First-principles data

orthorhombic TiRh5 [Cmmm], at p = 10 GPa by r²SCAN -> longest distance from Ti to its first shell of neighbours 2.674 Å, change in volume -3.484 %
Zr3Ti3Te4 [Amm2] by r2SCAN+D3(BJ) -> longest distance from Ti to its first shell of neighbours 3.610 Å
orthorhombic TiNiGe [Pnma], (001) biaxial strain, ε = +0.75% by r²SCAN -> longest distance from Ti to its first shell of neighbours 2.989 Å, strain normal to the (001) plane -0.564 %
orthorhombic Ti4ZnCoN2 [Amm2], (010) biaxial strain, ε = +1.2% by GGA-PBEsol -> longest distance from Ti to its first shell of neighbours 2.110 Å, strain normal to the (010) plane -0.605 %
orthorhombic Ti2MoAlN2 [Imm2] by r²SCAN -> longest distance from Ti to its first shell of neighbours 2.112 Å
orthorhombic ordered Be2Zr0.5Ti0.5 [Immm], (001) biaxial strain, ε = +1% by r²SCAN -> longest distance from Ti to its first shell of neighbours 3.097 Å, strain normal to the (001) plane -0.470 %
orthorhombic Ti2VSi3 [Amm2], (100) biaxial strain, ε = +1.6% by r²SCAN -> longest distance from Ti to its first shell of neighbours 2.965 Å, strain normal to the (100) plane -1.622 %
C54 titanium disilicide by r²SCAN -> longest distance from Ti to its first shell of neighbours 2.775 Å
orthorhombic Ti5Ga [Cmmm] by r²SCAN -> longest distance from Ti to its first shell of neighbours 2.908 Å
orthorhombic TiNb2Al9 [Fmmm], at p = 5 GPa by r²SCAN -> longest distance from Ti to its first shell of neighbours 2.838 Å, change in volume -3.542 %
TiCu3 [Pmmn] by r²SCAN -> longest distance from Ti to its first shell of neighbours 2.693 Å
orthorhombic titanium diselenide [Pbcn], (001) biaxial strain, ε = -2.4% by r²SCAN -> longest distance from Ti to its first shell of neighbours 2.647 Å, strain normal to the (001) plane 1.358 %
monoclinic MgLa2TiO6 [C2/m], under uniaxial strain of +1.2% in the [001] direction by r²SCAN -> longest distance from Ti to its first shell of neighbours 1.960 Å, mean transverse strain -0.335 %
monoclinic ordered Hf0.5Ti0.5Se2 [P2/m], (100) biaxial strain, ε = -1% by r2SCAN+D3(BJ) -> longest distance from Ti to its first shell of neighbours 2.568 Å, strain normal to the (100) plane 0.470 %
orthorhombic Zr2TiNb6 [Fmmm], at p = 9 GPa by r²SCAN -> longest distance from Ti to its first shell of neighbours 3.253 Å, change in volume -5.973 %
orthorhombic MgZrTiO5 [Cmc2_1], at p = 8 GPa by r²SCAN -> longest distance from Ti to its first shell of neighbours 2.150 Å, change in volume -4.452 %
Ti3MoSi2 [Fmm2], +1% uniaxial strain along [010] by r²SCAN -> longest distance from Ti to its first shell of neighbours 3.286 Å, mean transverse strain -0.227 %
monoclinic Cs2TiF4Cl2 [C2/m], at p = 1 GPa by GGA-PBEsol -> longest distance from Ti to its first shell of neighbours 1.857 Å, change in volume -17.69 %
monoclinic TiCr5 [C2/m], (010) biaxial strain, ε = -2.4% by r²SCAN -> longest distance from Ti to its first shell of neighbours 2.853 Å, strain normal to the (010) plane 2.675 %
orthorhombic Ti2Cr [Cmcm], under uniaxial strain of -1.2% in the [010] direction by r²SCAN -> longest distance from Ti to its first shell of neighbours 3.079 Å, mean transverse strain 0.384 %